DFT results

alpha-cristobalite SiO$_2$ (101) surface carrying 4.9 × 10¹⁴ single silanols/cm², band of the C-C stretch of CH3 bonded to C (mixed with the rock of CH3 bonded to C; the higher in wavenumber of 2 such; one mode per cell) at the reacting site after the step O-HfCl3* + iPrOH → O-HfCl2(OiPr)* + HCl (earlier: HfCl4 binds at O-H and loses Cl as HCl), slab model with a cell area of 1.6 nm² / r²SCAN+rVV10 (remark: not checked against measurements; the product may have lower forms) / infrared intensity (per cell, field normal to the surface): 3.1 km/mol
NH$_2$/NH-terminated β-Si$_3$N$_4$(10$\bar{1}$0) (4.5 NH$_2$ nm⁻², 4.5 NH nm⁻²), band of the rock of NH2 bonded to Si (6 modes per cell) at the reacting site before the step N-H* + HfCl4 → N-HfCl3* + HCl, slab model with a cell area of 1.3 nm² / GGA-PBEsol (remark: not checked against measurements; rough, from few k-points) / infrared intensity (per cell, summed over both in-plane directions): 990 km/mol
clean Si(111)-2×2 with adatoms, band of the rock of SiH3 bonded to Si (2 modes per cell) at the reacting site after the step SiH4(g) → SiH3* + H* (at an adatom and the nearest rest atom (bare Si and bare Si)), 1.5 nm² cell / r²SCAN+rVV10 (remark: not checked against measurements; the product may have lower forms) / infrared intensity (per cell, field normal to the surface): 0.0 km/mol